Simulation summary

Compound, Symmetry, Functional, Magnetic moment per atom [μ_B/atom]
B6O7N5H11, #2, HSE06+D3, 0.00
Sc3SiSe2, #15, r²SCAN, 0.00